We ran HSE06@PBE on W3MoO12 (space group P4) (-0.5% biaxial strain in the (001) plane) and found that its theoretical direct band gap is 2.407 eV.